H⁺ release from aqueous [Cd(H3SiO4)(H2O)5]⁺ to form dissolved [Cd(H3SiO4)(OH)(H2O)4], ligand, in any protonation state: silicate; ωB97M-V/SMD//B3LYP-D4 with 12 explicit outer waters plus a DLPNO-CCSD(T) correction found without them (remark: the same calculation in ωB97M-V/SMD missed its lab check; the method's mean absolute error on like measurements is 1.9 log units); pKa (25 °C): 9.9
the aqueous equilibrium [Bi(C2H8N2)(H2O)5]³⁺ ⇌ [Bi(C2H8N2)(OH)(H2O)4]²⁺ + H⁺, ligand, in any protonation state: ethylenediamine; ωB97M-V/SMD//B3LYP-D4 with 12 explicit outer waters (remark: this method missed its lab check; the method's mean absolute error on like measurements is 1.6 log units); pKa (25 °C): 0.2; standard Gibbs free energy of reaction at 25 °C: 1.0 kJ/mol
reaction [Au(C2H8N2)(H2O)2]³⁺ ⇌ [Au(C2H8N2)(OH)(H2O)]²⁺ + H⁺ in aqueous solution, ligand, in any protonation state: ethylenediamine; PBE0-D3(BJ)/SMD//B3LYP-D4 with 12 explicit outer waters (remark: the same calculation in ωB97M-V/SMD missed its lab check; the method's mean absolute error on like measurements is 2.2 log units); pKa (25 °C): -3.0
loss of H⁺ and 2 H2O from [Cd(C2H3O2)(H2O)6]⁺ in water to give [Cd(C2H3O2)(OH)(H2O)3], ligand, in any protonation state: acetate; r2SCAN-D4/SMD//B3LYP-D4 with no outer waters and a literature proton hydration energy (remark: the same calculation in ωB97M-V/SMD missed its lab check; the method's mean absolute error on like measurements is 4.0 log units); pKa (25 °C): 8.8
solution-phase equilibrium [Cd(C4H5O6)(H2O)6]⁺ ⇄ [Cd(C4H4O6)(H2O)5] + H⁺ + H2O (solvent: water), ligand, in any protonation state: L-tartrate; ωB97M-V/SMD//B3LYP-D4 with 12 explicit outer waters (remark: this method missed its lab check; the method's mean absolute error on like measurements is 1.6 log units); pKa (25 °C): 2.6; standard Gibbs free energy of reaction at 25 °C: 15.0 kJ/mol
the aqueous equilibrium [Ca(SO4)(H2O)7] ⇌ [Ca(SO4)(OH)(H2O)5]⁻ + H2O + H⁺, ligand, in any protonation state: sulfate; ωB97M-V/SMD//B3LYP-D4 with 12 explicit outer waters (remark: this method missed its lab check; the method's mean absolute error on like measurements is 1.6 log units); pKa (25 °C): 13.8; standard Gibbs free energy of reaction at 25 °C: 78.8 kJ/mol
aqueous-phase deprotonation step [Mn(C6H4O2)(H2O)4] → [Mn(C6H4O2)(OH)(H2O)3]⁻ + H⁺, ligand, in any protonation state: catecholate; r2SCAN-D4/SMD//B3LYP-D4 with 12 explicit outer waters (remark: the same calculation in ωB97M-V/SMD missed its lab check; the method's mean absolute error on like measurements is 2.6 log units); pKa (25 °C): 7.7
aqueous-phase deprotonation step [TiO(H2PO4)2(H2O)3] → [Ti(H2PO4)2(OH)3(H2O)]⁻ + H⁺, ligand, in any protonation state: phosphate; ωB97M-V/SMD//B3LYP-D4 with 12 explicit outer waters (remark: this method missed its lab check; the method's mean absolute error on like measurements is 1.6 log units); pKa (25 °C): 2.8; standard Gibbs free energy of reaction at 25 °C: 16.1 kJ/mol
the aqueous equilibrium [Ti(C2O4)2(H2O)3] ⇌ [Ti(C2O4)2(OH)(H2O)]⁻ + H2O + H⁺, ligand, in any protonation state: oxalate; PBE0-D3(BJ)/SMD//B3LYP-D4 with no outer waters and a literature proton hydration energy (remark: the same calculation in ωB97M-V/SMD missed its lab check; the method's mean absolute error on like measurements is 4.1 log units); pKa (25 °C): -9.7
[Cr(C2H4NO2)(H2O)4]2+ = [Cr(C2H4NO2)(OH)(H2O)3]+ + H+ (aqueous), ligand, in any protonation state: glycinate; ωB97M-V/SMD//B3LYP-D4 with 12 explicit outer waters (remark: this method missed its lab check; the method's mean absolute error on like measurements is 1.6 log units); pKa (25 °C): 3.2; standard Gibbs free energy of reaction at 25 °C: 18.3 kJ/mol